Compound  Case  Method  Shortest adsorbate–surface S–Pt distance [Å]
C2H5SH adsorbed on bare Pt(111)  coverage 0.94 per nm², intact  rev-vdW-DF2  2.30